At the r2SCAN-D4/SMD//B3LYP-D4 level, the aqueous-phase Si-O bond breaking of the silylated oxide or low-k film cluster model Si(CH2Cl)(CH3)2-OSiH3 by HF and H3O⁺ together (3 more waters included explicitly, 1 mol dm⁻³ etchant with its components already associated, proceeds directly with no adduct) (remark: this method missed its lab check) shows a Gibbs energy barrier at 25 °C (largest rise from the reactants or any minimum reached first) of 81.2 kJ/mol and a log10 of the Eyring rate per bond in s⁻¹ (25 °C, 1 mol/L of preassociated etchant) of -1.4.
According to r2SCAN-D4/SMD//B3LYP-D4, Si-Si bond cleavage in Si(SiH3)F2-SiH3 (a cluster model of silicon) by F⁻ in aqueous solution (no additional explicit waters, 1 M etchant, associative pathway) (remark: this method missed its lab check; rough, as its top isn't a saddle; with so few waters the barrier may be far off) has a Gibbs energy barrier at 25 °C (largest rise from the reactants or any minimum reached first) of 71.3 kJ/mol and a log10 of the Eyring rate per bond in s⁻¹ (25 °C, 1 mol/L of etchant) of 0.3.
According to ωB97M-V/SMD//B3LYP-D4, Si-Si bond scission of SiH3-SiH3 by water in aqueous solution (silicon cluster model) (alternative direct route with no adduct rather than the lowest route found, in neat water with 4 additional explicit waters) (remark: this method missed its lab check) has a Gibbs energy barrier at 25 °C (largest rise from the reactants or any minimum reached first) of 131.6 kJ/mol.
At the LC-ωPBE-D3(BJ)/SMD//B3LYP-D4 level, the oxidation of the Si-Si bond in the silicon cluster model SiH(SiH3)2-SiH3 by H2O2 in aqueous solution (no additional explicit waters, 1 M etchant, concerted oxidation) (remark: this method missed its lab check) shows a Gibbs energy barrier at 25 °C (largest rise from the reactants or any minimum reached first) of 176.1 kJ/mol and a log10 of the Eyring rate per bond in s⁻¹ (25 °C, 1 mol/L of etchant) of -18.1.